DFT results

Formula, Symmetry, Method, VB spin splitting [meV], Valence-band spin-splitting coefficient α [eV Å], Spin splitting of the conduction band [meV], Spin-splitting parameter α of the conduction band [eV Å]
K3PbCd2F9, P-3m1, r2SCAN + SOC, 0.00, 0.00, 0.00, 0.00